Simulation summary

We ran r²SCAN, from the elastic constants on monoclinic Cs5SnP3 (space group P21/c) and found that its longitudinal sound speed of a polycrystal is 2.52 km/s, its shear sound speed of a polycrystal is 1.32 km/s and its Debye temperature from the elastic constants is 128 K.

We ran r²SCAN, from the elastic constants on Sc2InS4 (space group C2/m) and found that its longitudinal sound speed of a polycrystal is 4.60 km/s, its shear sound speed of a polycrystal is 2.88 km/s and its Debye temperature from the elastic constants is 324 K.

We ran r²SCAN+U, from the elastic constants on monoclinic Bi2MnO4 (space group P21/c) and found that its longitudinal sound speed of a polycrystal is 2.81 km/s, its shear sound speed of a polycrystal is 1.55 km/s and its Debye temperature from the elastic constants is 195 K.

When 2H-silicon carbide (space group P63mc) is calculated with r²SCAN, from the elastic constants, the longitudinal sound speed of a polycrystal is 12.41 km/s, the shear sound speed of a polycrystal is 7.90 km/s and the Debye temperature from the elastic constants is 1183 K. When SiC (phase not stated) is measured, the longitudinal speed of sound is 12021 m/s (ceramic, direct sintered, density 3.147 g/cm3, ultrasonic), the transverse speed of sound is 7.43 km/s (ultrasonic) and the Debye temperature is 1150 K (300 K).

We ran r²SCAN+rVV10, from the elastic constants on rhombohedral boron phosphide (space group R3m) and found that its longitudinal sound speed of a polycrystal is 11.64 km/s, its shear sound speed of a polycrystal is 7.64 km/s and its Debye temperature from the elastic constants is 1098 K. Experiment gives BP (sphalerite, F-43m) a Debye temperature of 980 K (approximate, low-temperature form).

When rhombohedral MnGe(BO3)2 (space group R-3) is calculated with r²SCAN+U, from the elastic constants, the longitudinal sound speed of a polycrystal is 7.99 km/s, the shear sound speed of a polycrystal is 4.40 km/s and the Debye temperature from the elastic constants is 678 K.

When orthorhombic ZrSnO4 (space group Pmmm) is calculated with r²SCAN, from the elastic constants, the longitudinal sound speed of a polycrystal is 7.47 km/s, the shear sound speed of a polycrystal is 4.01 km/s and the Debye temperature from the elastic constants is 560 K.

We ran r²SCAN, from the elastic constants on monoclinic scandium aluminate (space group C2/m) and found that its longitudinal sound speed of a polycrystal is 8.94 km/s, its shear sound speed of a polycrystal is 4.90 km/s and its Debye temperature from the elastic constants is 720 K. As measured, ScAlO3 (Pnma) has a longitudinal speed of sound of 9.25 km/s (polycrystal, bulk density 4.15 g/cm3). As measured, ScAlO3 (perovskite, Pnma) has a transverse speed of sound of 5.72 km/s (isotropic aggregate value).

When delafossite LaCuO2 is calculated with r²SCAN+U, from the elastic constants, the longitudinal sound speed of a polycrystal is 5.17 km/s, the shear sound speed of a polycrystal is 2.25 km/s and the Debye temperature from the elastic constants is 278 K.